First-principles data

formula	symmetry	system	method	remark	result	measured
In4NSbPAs	Cm, No. 8	-	MACE-MPA-0 (machine-learned potential)	-	volume 26.0 Å3/atom	-
CuCoP	F-43m, No. 216	-	DFT-r2SCAN	without LO-TO splitting	highest Γ-point phonon frequency 357 cm⁻¹	-
Ba2SrMg2Sb4	C2/m	on the lattice of Ba2SrMg2As4	PET-OMAD-S (machine-learned potential)	-	frequency of the lowest Γ-point optical mode (negative values denote imaginary frequencies) 64.07 cm⁻¹	-
Sn5Ge4Si3	P3m1, No. 156	-	DFT-r2SCAN	-	volume 26.9 Å3/atom	-
STe2	Fmmm, No. 69	-	HSE06+D3(BJ)	-	E_form 0.21 eV per atom	-
wurtzite MgTe	P6_3mc, No. 186	-	DFT (LDA)	-	calculated lowest direct bandgap 2.494 eV	band gap = 3.49 eV (β, wurtzite, direct)
BaMgAu	P-6m2, No. 187	-	PET-OMAD-S (machine-learned potential)	-	bulk modulus B0 32 GPa	-
YZrB4	P6/mmm, No. 191	-	PET-OMat-S (machine-learned potential)	-	bulk modulus B0 189 GPa	-
AuInS2	Pmn21	-	DFT-HSE06	doubtful: it includes the strain energy of another functional's geometry	E_form -0.34 eV per atom	-
PtPdCuSn	I-4m2	-	rev-vdW-DF2	-	E_form -0.23 eV per atom	-
Sc2SiTe	R-3m, No. 166	under biaxial strain of -1% in the (10-10) plane	PET-OMat-S (machine-learned potential)	-	frequency of the lowest Γ-point optical mode (negative values denote imaginary frequencies) 136.2 cm⁻¹	-
NbWSe4	P2/m, No. 10	-	r2SCAN+rVV10	-	electronic density of states near the Fermi level (within about 0.2 eV) 0.473 states/eV per atom; isotropic shear modulus μ (Hill approximation) 29.21 GPa; Young's modulus (Voigt–Reuss–Hill average) 71.79 GPa; νH 0.229	-
Cu2O	Pn-3m, No. 224	uniaxial [111] strain of +2.25%, laterally clamped	DFT-HSE06	-	calculated lowest direct bandgap 1.976 eV	unstrained Cu2O (cuprite, Pn-3m): band gap = 2.1 eV
HfTiW	Imma, No. 74	-	DFT-r2SCAN	-	density ρ 12.44 g/cm^3; average nearest-neighbor distance 2.796 angstrom; a 5.212 angstrom; b-axis length 5.582 angstrom; lattice parameter c 7.530 angstrom; mean bond length between the Hf site and its 16 nearest neighbours 3.186 angstrom	-
ordered Cd0.5Zn0.5S0.75Te0.25	P3m1, No. 156	cell parameters taken from Mg2Zn2S3Te	DFT-r2SCAN	-	average nearest-neighbor distance 2.418 angstrom; mean bond length between the Cd site and its 4 nearest neighbours 2.567 angstrom	-
PbCdSe2	R3m, No. 160	cell parameters taken from HgCdSe2	SCAN	-	calculated lowest direct bandgap 1.309 eV	-